{"formula": "orthorhombic Al4AsN3", "sg": "Pmm2, No. 25", "xc": "MS0", "average volume per atom [Å^3/atom]": 12.6}
{"formula": "Ca2Au", "sg": "I4/mmm", "xc": "SCAN", "average volume per atom [Å^3/atom]": 29.2}
{"formula": "cubic NiPd3Si8", "sg": "Pm-3m, No. 221", "xc": "DFT-LDA", "average volume per atom [Å^3/atom]": 14.9}
{"formula": "cubic B3InN4", "sg": "P-43m, No. 215", "case": "under biaxial strain of +1% in the (111) plane", "xc": "SCAN", "average volume per atom [Å^3/atom]": 8.1}